Calculated properties

At the r²SCAN level, one impact of a neutral 25 eV Kr atom on m-HfO$_{2}$($\bar{1}$11) fluorinated to 18.3 F atoms/nm² (incident along the normal, aimed at a point 0.1 Å from the highest Hf atom, on a line that passes 0.54 Å from F 1.8 Å above the top and 0.10 Å from Hf at the top, slab at 0 K) (remark: not checked against measurements; one trajectory, not a mean) shows a total-energy difference, final state (relaxed slab, departed species at rest) minus initial state (undisturbed slab, free projectile) of 1.25 eV.
According to r²SCAN+rVV10, the band of the O-H stretch of OH bonded to Hf and Si (one mode per cell) at the reacting site before the step Hf-O-H* + TiCl4 → Hf-O-TiCl3* + HCl (earlier: HfCl4 binds at O-H and loses Cl as HCl, then H2O replaces the grafted group's Cl with OH, releasing HCl (three times)) on α-cristobalite SiO$_{2}$(101) surface with 4.9 single silanol groups per nm² (1.6 nm² cell) (remark: such values missed their lab check in r2SCAN+rVV10) has a ν̃_harm of 3693 cm^-1, a ν$_{anh}$ (Morse estimate) of 3501 cm^-1 and a harmonic wavenumber ν̃ of the deuterated analogue (D instead of H) of 2688 cm^-1.
According to PBEsol on r²SCAN geometries, an extra In atom in amorphous Y2O3 (charge +1, mean over cells) (remark: not checked against measurements; a learned potential made the glass) has an overall barrier to travel 10 Å from the most stable position of 3.53 eV.
According to optB88-vdW on rev-vdW-DF2 geometries, an ordered monolayer of the amine C10H6F17N (R-NH2 → RNH2*, R = 1H,1H,2H,2H-perfluorodecyl) on bare tetragonal SrTiO3(001), SrO-ended (1.65 molecules per nm², 1 per cell) (remark: this kind of calculation missed its lab check; such changes were mostly too negative) has a coating-induced work function change Δφ from the vacuum level shift under flat-band conditions of 0.10 eV.
According to LAK on r²SCAN geometries, an In atom (bonded to 6 O at 2.09 to 2.39 Å) in amorphous phase of In-Ga-Zn-O with 2:1:1 cation stoichiometry (defect-free, quenched sample 8) (remark: such values missed their lab check, which had only other elements; a learned potential made the glass) has a nuclear quadrupole interaction constant C_Q(¹¹⁵In) of -214 MHz.
According to r²SCAN+rVV10, the reaction Ti(NMe2)4 → Ti(NMe2)3* + NMe2* (dissociative adsorption) on bare Pt(111) (1.07 nm² cell) (remark: its electronic state is in doubt; other bonds change too) has a zero-point energy correction to the reaction energy from the separated reactants to the product of -0.02 eV.
At the r²SCAN on r²SCAN+rVV10 geometries level, an I atom (bonded to Ti; one of 4 alike) of intact adsorbed TiI4 on Si(100)-(2×1), with one OH and one H on each dimer, and every OH on the same side of the row (coverage 0.85 per nm²) (remark: the surface is metastable, as it has a lower form) shows a ground-state Bader charge of I of -0.45 e and an initial-state I 3d5/2 CLS range over like atoms (max − min) of 0.35 eV.
According to LAK on r²SCAN geometries, an O atom (bonded to 3 In; 3.03 Å from the defect) at an O vacancy (charge 0; the missing O was bonded to 2 In and 1 Ga; nearest metals In at 1.9 Å, In at 2.1 Å, Ga at 2.2 Å, In at 3.6 Å and In at 3.6 Å) in amorphous ternary oxide containing indium and gallium in a mole ratio of 2 to 1 (remark: such values missed their lab check; a learned potential made the glass; it may ionize in a larger cell) has a C_Q(¹⁷O) of 4.86 MHz.
According to r²SCAN ΔSCF on HSE06 geometries, a Si atom (bonded to 4 Si at 2.34 to 2.37 Å; 3.8 Å from the defect's centre; 6.5 Å into the Si from the other interface) at a Si vacancy (charge 0; 8.6 Å into the Si from the interface) in a stack of SiO$_{2}$/Si(110) interface (remark: atoms' shifts narrowly missed their lab check; one small model of the interface; the frozen core made Si's shifts 12% too large in test molecules) has a ΔBE(Si 2p) vs. the interior mean of defect-free Si of -0.10 eV.
According to r²SCAN, an In atom (neighbours O at 2.08, 2.19, 2.19, 2.21, 2.27 and 2.47 Å; nearest metal Ga at 3.12 Å; 3.1 Å from the defect) at interstitial H (charge +1; as a hydroxyl; nearest metals Ga at 2.4 Å, In at 2.6 Å, In at 2.7 Å, In at 2.9 Å and Ga at 3.1 Å) in amorphous In-Ga oxide (In:Ga = 1:2) (remark: such values missed their lab check, which had only other elements; a learned potential made the glass; the sign means little, as η is near 1) has a nuclear quadrupole interaction constant C_Q(¹¹⁵In) of -219 MHz and a η$_{Q}$ of 0.99.
At the LAK on r²SCAN geometries level, an O atom (bonded to 2 In and 2 Zn; 3.28 Å from the defect) at an O vacancy with one H 2.1 Å away (charge -1; as H on metal; the missing O was bonded to 2 In and 2 Zn; the metals nearest to the vacant site are Zn at 1.7 Å, In at 2.0 Å, Zn at 2.3 Å, In at 2.6 Å and Zn at 2.6 Å) in amorphous ternary oxide containing indium and zinc in a mole ratio of 1 to 3 (remark: such values missed their lab check; a learned potential made the glass; it may ionize in a larger cell; metals trap two of the electrons, and in HSE06 such forms are almost never as stable as charge +1) shows a C_Q(¹⁷O) of 2.85 MHz.
According to r²SCAN on HSE06 geometries, the Ga$_{\mathrm{Al}}$–V$_{\mathrm{N}}$ complex in aluminum nitride (AlN) (charge +2, spin 1/2, about Cs symmetry, nucleus: Al with 4 N at 1.87 to 1.92 Å, 6.35 Å from the atom with the most spin, mean of 2 alike) has an integrated spin magnetization in the atom's Voronoi volume of 0.003 electrons.
According to HSE06 on r²SCAN geometries, an extra La atom in amorphous HfSiO4 (charge +3, mean over cells) (remark: not checked against measurements; a learned potential made the glass; a lower path may be missing; the glass settles at the lowest site, which raises the barrier) has an overall barrier to travel 10 Å from the most stable position of 3.29 eV.
According to PBEsol ΔSCF on r²SCAN+rVV10 geometries, a C atom (in C6H6N; bonded to H and 2 C, and to Si of the surface) of reacted aniline (split into C6H6N (on Si) and H (on N)) on adsorbate-free β-Si$_{3}$N$_{4}$(10$\bar{1}$0) (coverage 0.76 per nm²) (remark: not checked against measurements; other products may be lower; less sure, as electrons probably drifted into a level that the hole pulls down) has a core-level C 1s binding-energy shift (relative to C bonded to H and 2 C in gaseous aniline, C-C 1.39 to 1.40 Å) of 1.51 eV.
According to RPBE//r²SCAN+rVV10, the ligand transfer O* + COF2 → O-COF* + F*, which hands F to a top Al atom (originally bonded to 3 O) on clean a-Al$_{2}$O$_{3}$ (1.11 nm² cell) (remark: not checked against measurements; a higher saddle may lie on the way; one patch of a glass that a learned potential made; the saddle covers only a later part of the step; the saddle covers only part of the step) has an E$_{a}$,rev of 1.13 eV.
According to r²SCAN+rVV10, a gain peak (mostly the O-H stretch of weakly hydrogen-bonded OH bonded to Zr) in the infrared difference spectrum (after less before, reacting groups only, field normal to the surface, 20 cm-1 line width) of the step O-HfCl3* + H2O → O-HfCl2(OH)* + HCl (earlier: HfCl4 binds at O-H and loses Cl as HCl) on ($\bar{1}$11) facet of monoclinic ZrO$_{2}$ hydroxylated to 4.5 bridging OH sites per nm² (1.3 nm² cell) (remark: not checked against measurements; the product may have lower forms) has a ΔI$_{IR}$ gained per cell (equal-height single line) of 17 km/mol.